Simulation summary

At the DFT-HSE06 level, a Ga monovacancy paired with Si replacing Ga in gallium nitride (charge 0, spin 1, about C1 symmetry, nucleus: Ga with 4 N at 1.92 to 1.95 Å, 1.92 Å from the atom with the most spin) (remark: the ground state is unsure; the isotropic part lacks core polarization) shows a principal ⁶⁹Ga hyperfine value (smallest in size) of -50.6 MHz, a principal ⁶⁹Ga hyperfine value (middle in size) of -51.8 MHz and a principal ⁶⁹Ga hyperfine value (largest in size) of -52.3 MHz.
At the DD-r2SCAN level, interstitial H paired with an O monovacancy in zinc oxide (overall spin moment 0 μB when the defect charge is +3, 1 μB when it is +2, metastable arrangement when it is +2) (remark: one charge is never the lowest (negative U); the pair isn't bound at some charges; from an extrapolated curve; such barriers missed their lab check, and real ones can be far lower) shows a classical capture barrier from the configuration-coordinate curves (electron capture at charge +3) of 0.00 eV, a Marcus capture barrier (electron capture at charge +3) of 0.00 eV and a Marcus capture barrier (hole capture at charge +2) of 0.32 eV.
At the PBEsol ΔSCF on r2SCAN+rVV10 geometries level, a surface Mo atom (bonded to 10 Mo, and to Cl and Hf of the adsorbate; 0.1 Å above the adsorbate-free surface's top heavy atom; one of 3 alike) beside the adsorbed product of the step HfCl4 → HfCl3* + Cl* on bare Mo(110) (coverage 0.89 per nm²) (remark: its lab check passed, but had no case like this; the product may have lower forms) shows a core-level Mo 3d5/2 binding energy (from the Fermi level, calibrated to one measured line) of 227.77 eV and a core-level Mo 3d5/2 binding-energy shift (relative to the substrate's own line) of -0.12 eV.
At the DFT-r2SCAN level, a regular O atom near the interface of amorphous HfO2 on amorphous In3GaZn2O8 (1.7 Å into the amorphous In3GaZn2O8 from interface 1, total charge +1, reaction: O-H → H on another O, sought towards the channel's middle) (remark: one path at one site in one model; the products have a lower arrangement; not checked against measurements) shows a reverse barrier of 0.43 eV and a reaction energy (final less initial state) of 0.36 eV.
At the DFT (LDA) level, vacancy-compensated In-doped Pca2₁ HfO2, In on 18.8% of cation sites and vacancies on 4.69% of O sites (σ = 0, Hf26In6O61 SQS (one configuration), monodomain, direction 1 = longest axis, direction 3 = +P defined from the fluorite structure) (remark: not checked against measurements; the polar phase is strongly distorted) shows a piezoelectric constant d31 of 4.3 pm/V, a piezoelectric constant d32 of -1.4 pm/V, a piezoelectric constant d15 of 6.1 pm/V and a piezoelectric constant d24 of 16.4 pm/V.
According to PBE0-D3(BJ)/SMD//B3LYP-D4, the breaking of the Ge-H bond by aqueous NH2O⁻ in germanium modeled as the cluster GeH(GeH3)2-H (reactants plus 3 explicit H2O, etchant conc. 1 M, direct non-adduct route) (remark: this method missed its lab check; ωB97M-V's barriers for Ge and SiGe are far above those from measured etch rates) has a Gibbs energy barrier at 25 °C (largest rise from the reactants or any minimum reached first) of 126.8 kJ/mol and a log10 of the Eyring rate per bond in s⁻¹ (25 °C, 1 mol/L of etchant) of -9.4.
At the r2SCAN+rVV10 level, SF6 adsorbed on the bare (0001) facet of Ti (coverage 0.84 per nm², reacted: split into SF (on Ti) and 5 × F (on Ti), 5 S-F bonds opened) (remark: this method missed its lab check; the slab's magnetism is unchecked; the slab's magnetism is probably much exaggerated; other products may be lower) shows a reactive adsorption energy from the gas (negative if exothermic) of -20.34 eV.
According to transition-state theory on rev-vdW-DF2//r2SCAN+rVV10 (no better than guessing on published processes), the initial uptake of MoCl5 after the inhibitor butanal (100 Pa; a layer with a one-molecule gap in each cell wherever it stays) on bare TiN(100) versus amorphous SiO2 with 4.1 OH per nm² (precursor at 10 Pa) (remark: this method missed its lab check on sticking probabilities; first steps on ideal surfaces, not a film's selectivity; one patch of a glass that a learned potential made; the slab has a lower form; this approach missed its lab check on selectivity; uptake on SiO2 may be too low; uptake on TiN(100) may be too high) has a log10 of the uptake rate on TiN(100) over that on SiO2 (250 °C) of 2.0 and a log10 of the uptake rate on TiN(100) over that on SiO2 (400 °C) of 2.4.
At the B3LYP-D4/C-PCM level, the intermediate in the aqueous cleavage of the Si-H bond of Si(SiH3)(CH3)(OH)-H (a cluster model of silicon with carbon) by water (3 further explicit waters, in pure water, associative path; at this point: adduct) shows a Si-H distance (bond to the leaving group) of 1.567 Å.
At the binary-encounter-Bethe (BEB) theory on Hartree-Fock orbitals with an ωB97M-V threshold level, gaseous IO2 (name: iodine dioxide) (remark: not checked against measurements; its ionization threshold is unsure) shows a total electron-impact ionization cross section at 100 eV of 6.54 Å², a total electron-impact ionization cross section at 200 eV of 5.44 Å², a total electron-impact ionization cross section at 500 eV of 3.32 Å² and a total electron-impact ionization cross section at 1000 eV of 2.04 Å².
At the transition-state theory on r2SCAN+rVV10 level, the reaction Si-O + H2O → Si-OH + H-O of one molecule with one Si-O bond in amorphous CaMgSi2O6 (at one 1.61 Å bond picked for a low transition state, with the attacked Si bonded to 4 O, and the leaving O to 1 Si and 3 Ca at angles of 94°, 105° and 136° to the bond) (remark: not checked against measurements; a learned potential made the glass; other bonds change too; may be several orders of magnitude too high; the search is unsure in glasses with a metal; the highest of 2 saddles; includes the molecule's move from another atom, where it may react more easily; the attacked bond doesn't fully break; no tunnelling or back reaction) shows a log10 of the rate constant in s⁻¹ (once the molecule is beside the bond, 25 °C) of -4.2.
According to binary-encounter-Bethe (BEB) theory on Hartree-Fock orbitals with an ωB97M-V threshold, gaseous Si(SiCl3)Cl2 (name: dichloro(trichlorosilyl)silicon) (remark: not checked against measurements) has a peak total electron-impact ionization cross section of 19.9 Å² and an electron energy at the peak of the ionization cross section of 70 eV.
According to DD-r2SCAN, Li replacing Ga in monoclinic gallium oxide (minimum-energy configuration at every charge state) (remark: the supercell may bias an open shell's anisotropy; not checked against measurements) has a slope of the formation energy with tensile biaxial strain in the (001) plane (charge 0) of -64 meV/% and a slope of the formation energy with tensile strain under uniaxial stress along [100] (charge 0) of -40 meV/%.
According to DFT-r2SCAN, the perfect screw dislocation in indium arsenide (F-43m, No. 216) (Burgers vector 1/2⟨110⟩, line along ⟨110⟩, core structure: shuffle set, in the middle of a six-membered ring, dipole array with cores 21 Å apart) (remark: not checked against measurements) has a prelogarithmic elastic factor of 0.249 eV/Å and an excess volume per unit length of 0.5 Å³/Å.
At the scalar-relativistic PBE0 level, an isolated neutral Cs–Lu atom pair (lowest-lying state found, classical elastic scattering, repulsive part of the interaction, vs. relative kinetic energy) (remark: not checked against measurements) shows a momentum-transfer cross section (at 100 eV) of 5.98 Å², a momentum-transfer cross section (at 300 eV) of 3.73 Å², a momentum-transfer cross section (at 1000 eV) of 2.09 Å² and a momentum-transfer cross section (at 3000 eV) of 1.18 Å².
At the r2SCAN with HSE06 band edges level, Ca replacing Ti in anatase (titanium dioxide) (remark: a charge may not be stable; a further charge may be stable) shows a highest stable charge of 2 e and a lowest stable charge of -2 e.
At the LAK on r2SCAN geometries level, an O atom (bonded to 1 In, 2 Ga and 1 Zn; 3.20 Å from the defect) at an O vacancy holding one H (charge -1; as H on metal; the missing O was bonded to 1 In, 1 Ga and 2 Zn; nearest metals Zn at 1.9 Å, Zn at 2.1 Å, In at 2.7 Å, Ga at 2.7 Å and Zn at 3.1 Å) in amorphous InGaZnO4 (a-InGaZnO4) (remark: such values missed their lab check; a learned potential made the glass; metals trap two of the electrons, and in HSE06 such forms are almost never as stable as charge +1) shows a quadrupole coupling C_Q of ¹⁷O of -3.05 MHz.
According to DFT-HSE06, interstitial H in amorphous In-Zn-O with an In/Zn atomic ratio of 1/1 (1-In environment, 3-site mean) (remark: a learned potential made the glass; probably too shallow; leaves out levels buried in the valence band; some of its traps are shallow in r2SCAN, and may ionise in a larger cell) has a filled Kohn-Sham level of H relative to the conduction band minimum (charge -1) of -1.59 eV.
According to LAK on r2SCAN geometries, a Zn atom (bonded to 4 O; 3.73 Å from the defect) at an O vacancy (charge +2; the missing O was bonded to 1 Ga and 3 Zn; nearest metals Zn at 2.3 Å, Zn at 2.4 Å, Ga at 2.7 Å, Zn at 2.7 Å and Zn at 3.2 Å) in Ga-Zn-O in the amorphous phase (Ga:Zn at. ratio 1:5) (remark: such values missed their lab check; a learned potential made the glass) has a quadrupole coupling C_Q of ⁶⁷Zn of 15.4 MHz.
At the r2SCAN+rVV10 level, Fe/1H-WS2 free-standing monolayer with one S2 double vacancy, both S atoms of a column removed (one Fe atom) (at the top of the penetration barrier) shows a distance from the sheet's mid-plane of 0.00 Å, a Bader charge of Fe of -0.31 e, a Hirshfeld moment of Fe of 1.69 μB, a net spin moment of 2 μB, a shortest Fe-W distance of 2.13 Å and a deformation energy of the sheet of 3.88 eV.
According to DD-r2SCAN, C replacing O paired with B replacing Si in low quartz (silica) (minimum-energy configuration at every charge state) (remark: not checked against measurements) has a relaxation volume (charge -1, Fermi level at the valence band top) of -1.5 Å³ and a relaxation volume (charge -1, Fermi level at the conduction band bottom) of -22.2 Å³.
According to ωB97X-D3(BJ), the C6H5NH2 + cyclo-(CH2SiH2CH2SiH2) → C6H5NHSiH2CH2SiH2CH3 transition state (gas phase) (singlet path; second reactant: a molecular model of a carbosilane ring of two Si; surface modeled: a low-k organosilicate) has a magnitude of the imaginary frequency of 353 cm-1 and a total Hirshfeld charge on the first reactant's atoms of 0.33 e.
At the B2GP-PLYP-D3(BJ)//ωB97X-D3(BJ) level, the gas-phase ion-pair formation e⁻ + InCl2(Me-amd) → InCl2⁻ + Me-amd⁺ (rearranged) + e⁻ (Me-amd: N,N'-dimethylacetamidinato) (remark: not checked against measurements) shows a thermochemical threshold energy at 0 K of 8.42 eV.
According to ωB97X-D3(BJ), gaseous RuBr2(CO)⁺ (quartet, cation of: dibromo(carbonyl)ruthenium) (remark: a ground state's spin is unsure) has a zero-point energy of 0.273 eV, a lowest harmonic wavenumber of 47 cm-1 and a highest harmonic wavenumber of 2301 cm-1.
At the r2SCAN-D4//ωB97X-D3(BJ) level, the removal of NH2 from gaseous AlF2(NH2) to leave AlF2 (remark: not checked against measurements) shows a bond dissociation energy at 0 K of 4.35 eV.
At the HSE06+rVV10 on r2SCAN+rVV10 geometries level, one Sb atom on free-standing monolayer 1T-SnS2 with two S vacancies, one in each face and as close as they can be (remark: not checked against measurements) shows a barrier to pass through the sheet from where it lands of 1.90 eV and a barrier to pass through the sheet from its deepest site of 2.08 eV.
According to r2SCAN-D4//ωB97X-D3(BJ), the gas-phase dissociative ionization e⁻ + 1,2,4,5-C6H2F4 → C6H2F3⁺ (SMILES Fc1[c]cc(F)c(F)c1) + F + 2 e⁻ (parent molecule: 1,2,4,5-tetrafluorobenzene) has a thermochemical threshold energy at 0 K of 14.21 eV.
According to DFT-PBEsol, monoclinic ZrO2 (P21/c) alloyed with In and Nb at 12.5% and 12.5% of the metal sites, respectively (zero stress, one Zr24In4Nb4O64 special quasirandom structure (SQS)) (remark: not checked against measurements) has an energy relative to the polar Pca21 phase of -39.8 meV per formula unit.
According to DFT-r2SCAN, silicon carbide (P6_3mc, No. 186) (4H, relaxed (pure) shear in the (11-22)[11-2-3] system) has a volume change (at 1.4% shear strain) of 0.0 %, a volume change (at 3.5% shear strain) of 0.0 %, a volume change (at 7% shear strain) of 0.0 %, a volume change (at 10.5% shear strain) of 0.0 %, a volume change (at 14% shear strain) of 0.2 % and a volume change (at 17.5% shear strain) of 0.3 %.
According to DD-PBE0, oxygen vacancy (V_O) in amorphous indium zinc oxide with In:Zn = 1:3 (sample #5, 153 atoms) (remark: a learned potential made the glass; not checked against measurements) has a transition level below conduction band (+2/0, between each charge's most stable site) of 0.24 eV.
At the rev-vdW-DF2 level, CH2C on the Al-terminated (001) surface of θ-phase CuAl2 shows a net Bader charge on the adsorbate of -1.79 e, a work function change on adsorption (one adsorbate per 1.46 nm²) of -0.06 eV and a highest harmonic wavenumber of the adsorbate of 3014 cm-1.
At the rev-vdW-DF2 level, an ordered monolayer of the amine C12H27N (R-NH2 → RNH2*, R = dodecyl) on pristine Ru(0001) (2-molecule cell, 4.54 molecules/nm²) (remark: this kind of calculation missed its lab check; such tilts were far too large) shows a mean tilt of the tails from the surface normal of 39.5 degrees.